Simulation summary

| Compound | Space group | System | Method | Remark | Result |
|---|---|---|---|---|---|
| rhodium silicide | Pnma | K replacing Rh | DFT-r2SCAN | - | K Bader charge 0.62 e; K site moment, m(K) 0 μB; trace of the relaxation volume tensor 16.7 Å^3; shortest K-Rh interatomic distance 2.62 Å; shortest K-Si interatomic distance 2.79 Å |
| K atom inserted into amorphous MoN | - | largest-void insertion with ionic relaxation, mean of the per-site values | DFT-r2SCAN | a learned potential made the glass | Bader partial charge of potassium at rest, not at the saddle point 0.70 e; QTAIM atomic volume of K at the equilibrium position 14.0 Å^3; K magmom, relaxed site 0 μB; minimum interatomic distance to K at its resting site 2.42 Å |
| TaB2 | P6/mmm | K on Ta's site | DFT-r2SCAN | - | K Bader charge 0.46 e; K site moment, m(K) 0 μB; trace of the relaxation volume tensor 6.5 Å^3; shortest K-B interatomic distance 2.48 Å; shortest K-Ta interatomic distance 3.11 Å |